the post-reaction complex of the gas-phase silylation Hf(N(CH3)2)4 + Si2H6 → Hf(N(CH3)2)3(SiH3) + SiH3N(CH3)2 (singlet) was studied in r2SCAN-D4//ωB97X-D3(BJ) (remark: not checked against measurements), where its enthalpy change from the free reactants at 298 K equals 4.9 kJ/mol.
Within HSE06-D3(BJ)//r2SCAN+rVV10, the reaction Sb(CH3)3(g) → Sb(CH3)2* + CH3* (dissociative adsorption; Sb(CH3)2 goes to the Sb atom and CH3 to the In atom) at two bonded surface atoms (bare In and bare Sb) on adsorbate-free InSb(110) (1.80 nm² cell) (remark: not checked against measurements) is found to have an energy of adsorption before reaction, with negative values for bound states of -1.25 eV and a reaction energy relative to the separated reactants of -1.19 eV.
The ligand transfer F* + SiBr4 → Br* + SiFBr3, which hands Br to a top In atom (originally bonded to 6 F) on (01-12) InF3 (1.17 nm² cell) was studied in r2SCAN+rVV10 (remark: this method missed its lab check on barriers), where its reaction barrier with respect to the adsorbed reactant equals 0.28 eV, its ETS − E_separated reactants equals -0.23 eV and its reverse activation barrier relative to the adsorbed products equals 1.07 eV.
Within r2SCAN ΔSCF on r2SCAN+rVV10 geometries, a C atom (bonded to H and 2 C; one of 5 alike) of intact adsorbed PhSH on Ru(0001), with a quarter layer of O in hcp hollows (2×2) (coverage 0.99 per nm²) (remark: not checked against measurements; at best metastable, as a reacted form is lower) is found to have a core-level C 1s binding-energy shift (relative to C bonded to H and 2 C in gaseous PhSH, a mean over 5 such atoms, after adding the adsorbate-free surface's work function) of -0.68 eV, an initial-state part of the C 1s shift (relative to C bonded to H and 2 C in gaseous PhSH, a mean over 5 such atoms, after adding the adsorbate-free surface's work function) of 1.03 eV and a final-state (screening) part of the C 1s shift (relative to C bonded to H and 2 C in gaseous PhSH, a mean over 5 such atoms, after adding the adsorbate-free surface's work function) of -1.71 eV.
Within rev-vdW-DF2, the reaction Ir(MeCp)(chd)* → Ir(MeCp)* + chd* on Ir(100) (chd: 1,3-cyclohexadiene) (remark: this method puts whole depositions too far uphill; an adsorbate's ring lies on the surface, and has nearly left its metal) is found to have a reaction energy E_rxn, non-interacting separate adsorbates of -1.18 eV.
Within PBE0-D3(BJ)//ωB97X-D3(BJ), the gas-phase ion-pair formation e⁻ + Sc(NEtMe)2(OH) → Sc(NEtMe)2⁺ (rearranged) + OH⁻ + e⁻ (remark: not checked against measurements) is found to have an Eth (thermochemical, 0 K) of 8.60 eV.
Within HSE06, substitutional palladium on the titanium site in Pb2ZrTiO6 (space group No. 160) is found to have a nearest-neighbor Pd-O distance (charge state 0) of 1.98 angstrom, a palladium displacement from the lattice site in the 0 charge state of 0.17 angstrom, a nearest-neighbor Pd-O distance (charge state -1) of 2.01 angstrom, a palladium displacement from the lattice site in the -1 charge state of 0.14 angstrom, a nearest-neighbor Pd-O distance (charge state -2) of 2.16 angstrom and a palladium displacement from the lattice site in the -2 charge state of 0.08 angstrom.
MoCp(CO)2(NO) adsorbed on Mo(110) precovered with 4.6 NH per nm² (1.75 nm² cell) was studied in RPBE//rev-vdW-DF2 (remark: the same calculation in rev-vdW-DF2 missed its lab check on clean surfaces; an adsorbed state may be short-lived), where its binding energy to the surface (negative if bound) equals -2.57 eV.
Within PBEsol, layered hexagonal (held flat) GaN with Mg on 8.33% of the cation sites and Zr on 8.33% of the cation sites (clamped to the wurtzite phase's (0001) plane at 0% biaxial strain, one quasi-random Ga40Mg4Zr4N48 cell) (remark: not checked against measurements) is found to have an energy referenced to the wurtzite film of 412.0 meV per formula unit.
Within r2SCAN on r2SCAN+rVV10 geometries, a Hf atom (bonded to 4 I, and to 3 N of the surface) of intact adsorbed HfI4 on NH-terminated TiN(111) (1 ML of NH on the sites of the next N layer) (coverage 1.08 per nm²) (remark: an idealized termination) is found to have a ground-state q_Bader(Hf) of 2.22 e, a final-state Bader charge of Hf, including the core-hole charge of 1.96 e and a Bader electrons gained by the adsorbate upon core-hole creation (overestimates the charge transfer) of 0.90.
Within G0W0@ωB97X-D3(BJ)//ωB97X-D3(BJ), gaseous FeBr(CO)2 (name: bromodicarbonyliron) (remark: not checked against measurements; a ground state's spin is unsure) is found to have an EB of occupied level 7 (numbered from the HOMO, degenerate levels grouped) of 10.5 eV, an EB of occupied level 8 (numbered from the HOMO, degenerate levels grouped) of 10.7 eV, an EB of occupied level 9 (numbered from the HOMO, degenerate levels grouped) of 10.9 eV, an EB of occupied level 10 (numbered from the HOMO, degenerate levels grouped) of 11.1 eV, an EB of occupied level 11 (numbered from the HOMO, degenerate levels grouped) of 11.6 eV and an EB of occupied level 12 (numbered from the HOMO, degenerate levels grouped) of 11.7 eV.
Within ωB97X-D3(BJ), the gas-phase abstraction Ir(EtCp)(CO)2 + O → Ir(cyclo[C(CH2CH2)CHCHCHCH])(CO)2 + OH is found to have a length of the reacting C–H bond in the first reactant of 1.10 angstrom, a MBO of the reacting C–H bond in reactant 1 of 0.97, a Hirshfeld stockholder charge of the first reactant's iridium atom of 0.04 e and a Hirshfeld charge of the reaction-site C atom in the first reactant of -0.12 e.
The band of the Si-O stretch of O bonded to Si and three W (mixed with the symmetric W-O stretch of O bonded to Si and three W; one mode per cell) at the reacting site after the step SiMe3(NMe2) → SiMe3* + NMe2* on W(110), with half a layer of O in threefold hollows (2×1) (1.1 nm² cell) was studied in PBEsol (remark: not checked against measurements; the product may have lower forms), where its infrared intensity I⊥ (per cell, field perpendicular to the surface plane) equals 76 km/mol.
grain-boundary diffusion of Co in the fcc Cu Σ5 (001) twist boundary was studied in RPBE (remark: the same calculation in r2SCAN missed its lab check), where its energy of Co in the substitutional position above its ground-state configuration there equals 0.00 eV, its energy of substitutional Co paired with an Cu-site vacancy, relative to the lowest-energy Co state there equals 0.44 eV and its E(Co interstitial or interstitialcy) − E(most stable Co state there) equals 0.55 eV.
Within BEEF-vdW on rescaled rev-vdW-DF2 geometries, substitutional H at the W site 1.2 Å below the Si-terminated (112) surface of tetragonal WSi2 (H sits at the side of the vacancy, whose formation is included) (remark: the same calculation in rev-vdW-DF2 missed its lab check on pure metals; metastable, as the impurity lies lower away from the site) is found to have an E_f(H_W) with μ_H = ½ E(H2, g) and μ_W from bulk W of 2.81 eV and a seg. energy (ref. like site at depth 5.1 Å, negative favors this site) of -0.82 eV.
Within HSE06-D3(BJ)//r2SCAN+rVV10, the etch step (*Ge)2(*GeH)GeF + F2(g) → (*Ge)(*GeH)GeF2 + *GeF (F2 breaking the Ge-Ge back bond) on (2×1)-reconstructed Ge(100) surface with each dimer atom capped by a single H (1.28 nm² cell) (remark: not checked against measurements) is found to have a reaction energy from separated reactants to product of -5.69 eV.